DFT results

1. YSc2Al (P4mm), (110) surface, 11.7 Å film: DFT-PBEsol surface energy 1.20 J/m2
2. Co2Ni2Cu (P-3m1), (10-10) surface, 8.5 Å film: DFT-PBEsol surface energy 2.87 J/m2
3. Ba1 Cu4 P2 (C2/m), (110) facet, 3.8 Å thick film: DFT (LDA) surface energy 1.37 J/m2
4. Ag2 As1 S4 Tl1 (I222), (010) facet, 13.6 Å thick film: WC (remark: doubtful: it includes the strain energy of another functional's geometry) surface energy 0.21 J/m2
5. Al5 P1 Sb4 (I-4), (100) facet, 14.2 Å thick film: DFT-HSE06 (remark: doubtful: it includes the strain energy of another functional's geometry) surface energy 1.11 J/m2
6. Sc4Ru2PdGa (R-3m), (11-20) surface, 6.8 Å film: DFT-r2SCAN surface energy 1.64 J/m2
7. Heusler TiPd2Al (Fm-3m), (110) facet, 10.9 Å thick film: SevenNet-l3i5 (machine-learned potential) surface energy 1.31 J/m2
8. Ba2 Li3 N4 Nb1 (C2/c), (001) facet, 4.8 Å thick film: optB88-vdW (remark: doubtful: it includes the strain energy of another functional's geometry) surface energy 0.95 J/m2
9. Ge1 La1 (Cmcm), (100) facet, 6.8 Å thick film: HISS (remark: doubtful: it includes the strain energy of another functional's geometry) surface energy 1.34 J/m2
10. Ir1 Pt1 W2 (P4/mmm), (110) facet, 3.9 Å thick film: PET-OMat-S (machine-learned potential) surface energy 2.79 J/m2
11. Bi2 Ti1 (I4/mcm), (101) facet, 11.2 Å thick film: MACE-MPA-0 (machine-learned potential) surface energy 0.55 J/m2
12. Al1 Pt1 Y1 (Pnma), (010) facet, 8.7 Å thick film: DFT-PBEsol surface energy 1.60 J/m2
13. Au1 Cs1 Se2 Te1 (C2/c), (001) facet, 7.3 Å thick film: DFT-HSE06 surface energy 0.06 J/m2
14. B1 Co1 N1 Sc1 (P4/nmm), (100) facet, 8.2 Å thick film: DFT-HSE06 (remark: doubtful: it includes the strain energy of another functional's geometry) surface energy 2.52 J/m2
15. ramsdellite TiO2 (Pnma), (100) surface, 18.8 Å film: WC (remark: doubtful: it includes the strain energy of another functional's geometry) surface energy 0.57 J/m2 [lab value: TiO2 (rutile, P42/mnm): mean surface energy = 2.2 J/m² (surface enthalpy)]
16. CdZnO2 (Pna21), (100) surface, 8.8 Å film: HISS (remark: doubtful: it includes the strain energy of another functional's geometry) surface energy 0.90 J/m2
17. YAu2Ga2 (P4/nmm), (100) surface, 6.4 Å film: MS1 (remark: doubtful: it includes the strain energy of another functional's geometry) surface energy 1.21 J/m2
18. C2 Mn2 Sr1 (I4/mmm), (100) facet, 3.5 Å thick film: optB88-vdW (remark: doubtful: it includes the strain energy of another functional's geometry) surface energy 1.86 J/m2
19. Cd2 O1 Se1 (I-42d), (110) facet, 7.9 Å thick film: r2SCAN+D4 surface energy 0.65 J/m2
20. Pt8PdAl2 (C2/m), (100) surface, 13.3 Å film: DFT-r2SCAN surface energy 2.01 J/m2
21. Co1 Ge1 Zr1 (P4/nmm), (001) facet, 12.8 Å thick film: DFT-r2SCAN surface energy 1.41 J/m2
22. orthorhombic perovskite CaIrO3, (001) facet, 5.3 Å thick film: DFT-r2SCAN surface energy 1.47 J/m2
23. Fe7 Mn1 (I4/mmm), (100) facet, 3.9 Å thick film: MACE-MPA-0 (machine-learned potential) surface energy 2.29 J/m2
24. Co4 Pt5 Zn1 (P4/mmm), (110) facet, 7.6 Å thick film: DFT-PBEsol surface energy 2.40 J/m2